Simulation summary

Formula & Space group & Case & Theory & Result \\
\hline
Co$_{3}$FeNi$_{8}$ & P$\bar{3}$1m, No. 162 & - & DFT (PBEsol) & mean atomic volume 10.5 Å³/atom \\
HfZr2Co3 & P-3m1 & V substituting for Zr (site 1 of 3), 1 in 12 & r2SCAN meta-GGA & DOS within ~0.4 eV of E$_{F}$ 0.500 states/eV per atom; spin polarization near E$_{F}$ 58.75 %; net spin magnetisation per cell 18.88 μB; maximum site-projected spin moment 1.830 μB \\
GaS (gallium(II) sulfide) & R$\bar{3}$m, No. 166 & Te at the S position, site fraction 1/26 & rVV10 & ΔE$_{sub}$ 1.12 eV \\
C$_{2}$Nb$_{3}$ & R$\bar{3}$c, No. 167 & - & r2SCAN meta-GGA & mean atomic volume 13.0 Å³/atom \\